Simulation summary

When Sr2HgAsP [No. 36] is calculated with r2SCAN+rVV10, the theoretical lowest direct bandgap including spin-orbit interaction is 0.52 eV.